First-principles data

Formula; Symmetry; System; Theory; Average bond length from As to its 6 closest atoms [angstrom]
Ta2AsP; Imm2; 1 + 1 superlattice; r2SCAN; 2.605